Computed values

With r2SCAN+rVV10, we obtain for an isolated Os adatom on fully H-terminated diamond(111), one H per top C atom a distance to the nearest H atom (at the easiest hop's saddle) of 1.61 Å, a height above the clean surface's outermost atom (at the easiest hop's saddle) of 0.71 Å, a Bader charge (at the easiest hop's saddle) of 0.42 e and a magnitude of its Hirshfeld spin moment (at the easiest hop's saddle) of 0.07 μB. Calculations on an O atom (neighbours Zn at 1.89 Å (which has 4 O), Zn at 1.91 Å (4 O), In at 2.13 Å (6 O)) in low-density a-InGaZnO4 model with ρ = 5.53 g·cm⁻³ (defect-free, melt-quenched sample 8, broadened by 1 eV, energy scale aligned to the experimental peak of ZnO) with LAK with a full core hole on r2SCAN geometries (remark: such values missed their lab check; a learned potential made the glass) yield an onset of the O K-edge absorption (where the cross-section reaches 0.25 Mb) of 531.23 eV, a centroid of the O K-edge absorption (over 528 to 548 eV) of 538.02 eV, a peak energy of the O K-edge absorption (1st of 3 peaks) of 533.5 eV, a peak energy of the O K-edge absorption (2nd of 3 peaks) of 535.8 eV and a peak energy of the O K-edge absorption (3rd of 3 peaks) of 538.4 eV. With HISS, we obtain for Ge_Zn in ZnSe (zinc selenide) (total magnetic moment 1 μB for q = +1 and 0 μB for q = 0) (remark: such values missed their lab check) a vertical emission energy if radiative (electron capture at charge +1) of 0.82 eV, a vertical photoionization energy (electron release from charge 0) of 1.80 eV, a vertical emission energy if radiative (hole capture at charge 0) of 1.06 eV and a vertical photoionization energy (hole release from charge +1) of 2.04 eV. With HISS, we obtain for V_In–2H complex near the interface of a-HfO2 on a-In2O3 (3.0 Å from interface 1 on the amorphous In2O3 side) (remark: one site in one model; includes a wider rearrangement of the stack; not checked against measurements) a binding energy (positive if bound) relative to 2 free H atoms (charge +3 before and after) of 9.21 eV, a binding energy (positive if bound) relative to 2 free H atoms (charge +1 before and after) of 9.31 eV, a binding energy (positive if bound) relative to 2 free H atoms (charge 0 before and after) of 7.89 eV, a binding energy (positive if bound) relative to 2 free H atoms (charge -1 before and after) of 8.36 eV, a binding energy (positive if bound) relative to 2 free H atoms (Fermi level at the VBM of amorphous In2O3) of 11.98 eV and a binding energy (positive if bound) relative to 2 free H atoms (Fermi level at mid-gap of amorphous In2O3) of 9.31 eV. Calculations on an O atom (bonded to 3 In; 3.19 Å from the defect) at an O vacancy holding two H (charge 0; as two H on metals; the missing O was bonded to 2 In, 1 Ga and 1 Zn; nearest metals Zn at 2.1 Å, Ga at 2.1 Å, In at 2.2 Å, In at 2.3 Å and In at 3.4 Å) in amorphous In-Ga-Zn-O (In:Ga:Zn = 5:1:3) with HSE06 on r2SCAN geometries (remark: such values missed their lab check; a learned potential made the glass) yield a quadrupole coupling C_Q of ¹⁷O of 5.41 MHz. Calculations on oxygen vacancy in amorphous In–Ga–O (In:Ga = 1:5) (over 32 sampled electron-trap-capable sites, EC − EF = 0 eV) with HSE (remark: a learned potential made the glass; not checked against measurements) yield a share of sites whose stable charge is +2 of 56 % and a share of sites whose stable charge is 0 of 44 %. With PBEsol (partly with r2SCAN force constants) + T-matrix, we obtain for As_Si in β-silicon nitride (P63/m) (net charge -1, off-centre As in the optimised geometry, akin to an interstitial with an adjacent vacancy) (remark: not checked against measurements; the defect's scattering is probably a little low; a charged defect's resonance can depend on the cell's size; this method makes the pure crystal's conductivity far too high) a lowest resonant phonon-scattering frequency (sharp or broad, from the scattering phase shifts) of 4.0 THz. With rev-vdW-DF2//r2SCAN+rVV10, we obtain for the etch step CHF3(g) → CHF2 (on 1 Ge) + F (on 1 Si) (CHF3 breaking its C-F bond) on Si0.5Ge0.5(100) p(2×2), clean, with buckled (asymmetric) dimers (1.22 nm² supercell) (remark: not checked against measurements; one random arrangement of the alloy) an adsorption energy before reaction (negative if bound) of -0.21 eV and a reaction energy (from the separated reactants to the product) of -1.91 eV. With DD-RSH-CAM, we obtain for Pd_i in 2H-molybdenum diselenide (remark: a lower state may be missing; a further charge may be stable; this method missed its lab check) an only stable charge of 0.00 e. With r2SCAN+rVV10, we obtain for the band of the antisymmetric deformation of CH3 bonded to C (2 modes per cell) at the reacting site after the step O-H* + Hf(MeCp)2Me(OMe) → O-Hf(MeCp)Me(OMe)* + MeCpH on OH-terminated α-cristobalite SiO2(101) with 4.9 single Si-OH groups per nm² (1.6 nm² supercell) (remark: the product may have lower forms) a share of the named motion in the band of 78 %. Calculations on Os_Ga in GaAs (gallium arsenide) (total magnetic moment 0 μB for q = +1 and 1 μB for q = 0) with HISS yield a mass-weighted displacement ΔQ between the charge states (+1/0) of 2.56 amu^½ Å and a largest displacement of an atom between the charge states (+1/0) of 0.13 Å. Calculations on the surface reaction CH2C(C)CH2_ads → CH2CC_ads + CH2_ads on Ni2Al3(10-11), Al termination with rev-vdW-DF2 (remark: not checked against measurements) yield a reaction energy (each species adsorbed separately) of 0.29 eV. Calculations on the elementary step CH3OH* → CH3* + OH* on Mo(321) at an Br precoverage of 6.3 nm⁻² (1.11 nm² surface supercell) with RPBE//rev-vdW-DF2 (remark: not checked against measurements) yield a reaction energy (each species adsorbed separately) of -1.26 eV. Calculations on antimony diffusing by the vacancy mechanism in TaN (tantalum nitride) (P-6m2) (substitutional on the N site, paired with V_N) with r²SCAN (remark: not checked against measurements; a structure wasn't relaxed in its final electronic state) yield a solute-vacancy binding energy (positive if they attract) of 0.50 eV. With DD-PBE0 on HSE06 geometries, we obtain for the (Al_Ga–Fe_Ga) defect complex in β-gallium oxide (charge 0, spin 5/2, on the Ga site with 6 O at a mean 2.00 Å and the Ga site with 6 O at a mean 2.00 Å, about C1 symmetry, nucleus: Fe with 6 O at 1.96 to 2.14 Å, part of the defect and with the most spin) a net spin on the atom (in its Voronoi cell) of 4.323 electrons. Calculations on the reaction OH* → H* + O* on Si-terminated IrSi(011) (axes b < a < c) precovered with 15.3 Si per nm² (1.57 nm² surface supercell) with harmonic transition-state theory on RPBE//rev-vdW-DF2 (remark: the surface itself rearranges; the barrier may be too high, as the path starts above the reactants' lowest state; the layer is metastable) yield a log10 of the backward rate constant in s⁻¹ (300 °C, per site at unit coverages) of -2.7.